Computed values

With r2SCAN+U, we obtain for Sr3LaFe2O8 in Amm2 a modulus of rigidity of 74.6 GPa, a modulus of elasticity of 189 GPa, a ν of 0.27, a volumetric mass density of 5.68 g/cc, a hydrostatic bulk modulus of 135 GPa and a universal anisotropy of 0.04.
Calculations on HfNiBC in P4/nmm with r²SCAN yield a modulus of rigidity of 123 GPa, a modulus of elasticity of 314 GPa, a ν of 0.28, a volumetric mass density of 10.4 g/cc, a hydrostatic bulk modulus of 237 GPa and a universal anisotropy of 0.43.